Computed values

1. monoclinic zirconium monosulfide (ZrS) (C2/m), (2 0 -1) slab: DFT (r2SCAN) E_surf 0.78 J m⁻²
2. (0 1 0) monoclinic AcNiC2 surface (Cc), non-spin-polarized: DFT (r2SCAN) E_surf 0.77 J m⁻²
3. (1 0 1) triclinic Zn2Sn3Ta2O13 surface (P-1): DFT (r2SCAN) E_surf 1.15 J m⁻²
4. (1 0 0) monoclinic NiIrAsSe3 surface (Pc): DFT (r2SCAN) (remark: may be polar) E_surf 0.77 J m⁻²
5. (1 1 2) tetragonal Pb4LaTe5 surface (I4/mmm): DFT (r2SCAN) E_surf 0.29 J m⁻²
6. Al2TeO6 (P-31m), (10-12) surface: DFT (r2SCAN) E_surf 1.78 J m⁻²
7. (10-12) hexagonal Sc3Zr2Bi3 surface (P63/mcm): r2SCAN+rVV10 E_surf 1.29 J m⁻²
8. RhSe2 (Pnma), (301) surface: DFT (r2SCAN) (remark: perhaps lowered by a distortion) E_surf 0.58 J m⁻²
9. (1 0 0) tetragonal MgZr3C2N2 surface (P-4m2): DFT (r2SCAN) E_surf 1.44 J m⁻²
10. (0 0 1) monoclinic TiSi39C40 surface (Pm): DFT (r2SCAN) (remark: may be polar) E_surf 3.95 J m⁻²
11. (10-11) rhombohedral Fe3CoAlSi3 surface (R3): DFT (r2SCAN) E_surf 2.15 J m⁻²
12. (0 2 3) orthorhombic barium metaniobate surface (C2221): DFT (r2SCAN) E_surf 0.96 J m⁻²